First-principles data

SrSmAlO4 [Cmcm]; the study of doping limits (r2SCAN, against HSE06's band edges); p-type doping limit above the valence-band top: 1.62 eV; n-type doping limit below the conduction-band bottom: 1.11 eV
Ag2BeSiSe4 [I-4]; an optimally tuned hybrid with spin-orbit coupling; theoretical band gap: 2.87 eV
(20-1) Sc6CN2 surface [C2/m]; RPBE (remark: on (20−1), nearest to Sc); barrier to splitting gaseous H2 in RPBE: 0.23 eV; transition-state energy for splitting H2 in RPBE: 0.23 eV
RaPt5Si12 [C2/m]; r²SCAN; elongation of the equilibrium shape: 1.05; flatness of the equilibrium shape: 1.1; share of the equilibrium shape on its main form of face: 18 %; mean surface energy of the equilibrium shape: 1.09 J/m²; formation energy of a 5 nm particle: -0.330 eV per atom; sphericity of the equilibrium shape: 0.95
Y2Ge [P-62m], compare: mixture; RPBE; volume in RPBE: 26.68 Å³ per atom; formation energy in RPBE: -0.651 eV per atom; largest moment on an atom in RPBE: 0.48 μB
YMnB [P4/nmm]; r2SCAN+rVV10; theoretical band gap: 0.00 eV
Ga8RuTa7F48 [P1]; r²SCAN; shear modulus: 7 GPa; Young's modulus: 16 GPa
(11-20) Sr3Cu8Sn4 surface [P6_3mc]; r²SCAN; surface energy: 0.90 J/m2